First-principles data

NiAu2CuSn2 (Immm), at p = 4 GPa | r²SCAN | maximum distance from Au to its first-shell neighbors 2.850 Å | relative change in volume ΔV/V0 -3.157 %
Au3Cu5 (Cmmm), at p = 3 GPa | r²SCAN | maximum distance from Au to its first-shell neighbors 2.788 Å | relative change in volume ΔV/V0 -1.778 %
Au4H4SeS3 (Cm), -2.4% biaxial strain in the (100) plane | r2SCAN+D3(BJ) | maximum distance from Au to its first-shell neighbors 2.421 Å
Au3Zn2Al (Cmmm), at p = 7.5 GPa | r²SCAN | maximum distance from Au to its first-shell neighbors 3.190 Å | relative change in volume ΔV/V0 -4.741 %